Calculations on δ1-molybdenum mononitride with GGA-PBE yield a near-Fermi-level density of states (DOS, window half-width ≈ 0.2 eV) of 0.527 states/eV per atom and an average Fermi velocity of 6.472 10⁵ m/s.
Calculations on Zn5Ga intermetallic (space group #187) (ε = -4.5% along [1-100], all other strain components zero) with GGA-PBEsol (remark: doubtful: the k-mesh, or the interpolation on it, may be too coarse) yield a near-Fermi-level density of states (DOS, window half-width ≈ 0.2 eV) of 0.259 states/eV per atom.
Calculations on RhCo3Pt intermetallic (space group #160) with GGA-PBEsol yield a near-Fermi-level density of states (DOS, window half-width ≈ 0.2 eV) of 1.275 states/eV per atom, a spin polarization ratio near the Fermi energy of -31.25 % and a largest atomic spin magnetic moment of 1.763 μB.
Calculations on Ag2CuSn intermetallic (space group #119) with GGA-PBE yield a near-Fermi-level density of states (DOS, window half-width ≈ 0.2 eV) of 0.262 states/eV per atom.
With PBE+D3(BJ), we obtain for 2H-tantalum(IV) sulfide (space group #194) a near-Fermi-level density of states (DOS, window half-width ≈ 0.2 eV) of 0.742 states/eV per atom.
Calculations on Ca2TiBiO6 (calcium titanium bismuth oxide) (space group #225) with DFT-LDA yield a near-Fermi-level density of states (DOS, window half-width ≈ 0.2 eV) of 0.188 states/eV per atom.
With LAK, we obtain for LaHg2 intermetallic (space group #191) a near-Fermi-level density of states (DOS, window half-width ≈ 0.2 eV) of 0.803 states/eV per atom.
Calculations on Sn (elemental tin) (space group #74) with GGA-PBEsol yield a near-Fermi-level density of states (DOS, window half-width ≈ 0.2 eV) of 0.460 states/eV per atom and an average Fermi velocity of 12.76 10⁵ m/s.